1. amorphous oxide with a metal composition of In:Ga:Zn = 1:1:2, O atom (neighbours Zn at 2.06 Å (which has 5 O), In at 2.11 Å (4 O), In at 2.14 Å (5 O), Ga at 2.20 Å (5 O); 2.65 Å from the defect) at an O vacancy (charge +1; the missing O was bonded to 1 In, 1 Ga and 2 Zn; nearest metals Zn at 1.8 Å, In at 2.0 Å, Zn at 2.3 Å, Ga at 2.5 Å and Zn at 3.2 Å): HSE06 on r²SCAN geometries (remark: a learned potential made the glass; it may ionize in a larger cell; this form is never the stable one in HSE06) s-like net spin within the atom's PAW radius 0.010 electrons, p-electron spin moment of the atom within its PAW sphere 0.071 electrons
2. a-InGaZnO4 obtained at a quenching rate of 3 K ps⁻¹, Ga atom (neighbours O at 1.83, 1.85 and 1.90 Å; nearest metal Ga at 3.12 Å; 1.83 Å from the defect) with the most spin in its sphere at an O vacancy (charge +1; the missing O was bonded to 1 Ga and 3 Zn; nearest metals Ga at 1.8 Å, Zn at 2.1 Å, Zn at 2.9 Å, Zn at 3.1 Å and Ga at 3.3 Å): LAK on r²SCAN geometries (remark: a learned potential made the glass; it may ionize in a larger cell; this form is never the stable one in HSE06) s-like net spin within the atom's PAW radius 0.119 electrons, p-electron spin moment of the atom within its PAW sphere 0.113 electrons, d spin density integrated over the atom's PAW sphere -0.001 electrons
3. indium zinc oxide (amorphous, 1 In per 2 Zn), In atom (neighbours O at 2.06, 2.13, 2.14, 2.19 and 2.20 Å; nearest metal Zn at 2.92 Å; 3.22 Å from the defect) at an O vacancy (charge +1; the missing O was bonded to 1 In and 3 Zn; nearest metals Zn at 1.7 Å, In at 1.8 Å, Zn at 2.2 Å, Zn at 2.7 Å and In at 3.2 Å): DFT (r2SCAN) (remark: a learned potential made the glass; it may ionize in a larger cell; this form is never the stable one in HSE06) s-like net spin within the atom's PAW radius 0.007 electrons, p-electron spin moment of the atom within its PAW sphere 0.003 electrons, d spin density integrated over the atom's PAW sphere 0.000 electrons
4. gallium zinc oxide (amorphous, 2 Ga per 1 Zn), Ga atom (neighbours O at 1.89, 1.91 and 1.93 Å; nearest metal Zn at 2.81 Å; 2.07 Å from the defect) with the most spin in its sphere at an O vacancy holding one H (charge 0; as H on metal; the missing O was bonded to 2 Ga and 1 Zn; nearest metals Ga at 1.7 Å, Ga at 2.1 Å, Zn at 2.2 Å, Ga at 3.1 Å and Ga at 3.3 Å): DFT (r2SCAN) (remark: a learned potential made the glass; it may ionize in a larger cell; this form is never the stable one in HSE06) s-like net spin within the atom's PAW radius 0.165 electrons, p-electron spin moment of the atom within its PAW sphere 0.093 electrons, d spin density integrated over the atom's PAW sphere 0.005 electrons
5. amorphous Ga-Zn oxide (Ga:Zn = 5:1), Ga atom (neighbours O at 1.89, 1.91, 1.94, 2.00 and 2.04 Å; nearest metal Zn at 2.99 Å; 4.45 Å from the defect) at an O vacancy (charge +1; the missing O was bonded to 2 Ga and 1 Zn; nearest metals Ga at 1.6 Å, Zn at 2.0 Å, Ga at 2.5 Å, Ga at 2.8 Å and Ga at 3.2 Å): LAK on r²SCAN geometries (remark: a learned potential made the glass; this form is never the stable one in HSE06) s-like net spin within the atom's PAW radius 0.005 electrons, p-electron spin moment of the atom within its PAW sphere 0.003 electrons, d spin density integrated over the atom's PAW sphere 0.001 electrons
6. amorphous oxide with a metal composition of In:Ga:Zn = 1:3:6, Zn atom (neighbours O at 1.90 and 1.92 Å; nearest metal Zn at 2.83 Å; 1.67 Å from the defect) with the most spin in its sphere at an O vacancy (charge +1; the missing O was bonded to 1 Ga and 3 Zn; nearest metals Zn at 1.7 Å, Zn at 1.7 Å, Zn at 2.5 Å, Ga at 2.8 Å and Zn at 3.1 Å): DFT (r2SCAN) (remark: a learned potential made the glass; this form is never the stable one in HSE06) s-like net spin within the atom's PAW radius 0.098 electrons, p-electron spin moment of the atom within its PAW sphere 0.061 electrons, d spin density integrated over the atom's PAW sphere 0.003 electrons
7. gallium zinc oxide (amorphous, 1 Ga per 1 Zn), Zn atom (neighbours O at 1.91, 1.94, 1.98 and 2.00 Å; nearest metal Zn at 2.92 Å; 4.99 Å from the defect) at an O vacancy (charge +1; the missing O was bonded to 2 Ga and 1 Zn; nearest metals Ga at 1.8 Å, Zn at 2.2 Å, Ga at 2.9 Å, Zn at 2.9 Å and Ga at 3.2 Å): LAK on r²SCAN geometries (remark: a learned potential made the glass; this form is never the stable one in HSE06) s-like net spin within the atom's PAW radius 0.003 electrons, p-electron spin moment of the atom within its PAW sphere 0.003 electrons, d spin density integrated over the atom's PAW sphere 0.004 electrons
8. amorphous oxide with a metal composition of In:Ga:Zn = 1:3:2, Ga atom (neighbours O at 1.77, 1.79 and 1.82 Å; nearest metal Ga at 3.04 Å; 2.17 Å from the defect) at an O vacancy (charge +1; the missing O was bonded to 2 Ga and 1 Zn; nearest metals Ga at 1.9 Å, Zn at 2.0 Å, Ga at 2.2 Å, Ga at 3.7 Å and Zn at 3.9 Å): HSE06 on r²SCAN geometries (remark: a learned potential made the glass; this form is never the stable one in HSE06) s-like net spin within the atom's PAW radius 0.005 electrons, p-electron spin moment of the atom within its PAW sphere 0.015 electrons, d spin density integrated over the atom's PAW sphere 0.008 electrons
9. gallium zinc oxide (amorphous, 1 Ga per 2 Zn), O atom (neighbours Ga at 1.81 Å (which has 3 O), Zn at 1.99 Å (5 O), Zn at 2.03 Å (3 O), Zn at 2.11 Å (4 O); 2.68 Å from the defect) at an O vacancy holding one H (charge 0; as H on metal; the missing O was bonded to 2 Ga and 1 Zn; nearest metals Zn at 1.6 Å, Ga at 1.8 Å, Zn at 3.0 Å, Ga at 3.0 Å and Zn at 3.4 Å): HSE06 on r²SCAN geometries (remark: a learned potential made the glass; this form is never the stable one in HSE06) s-like net spin within the atom's PAW radius 0.004 electrons, p-electron spin moment of the atom within its PAW sphere 0.071 electrons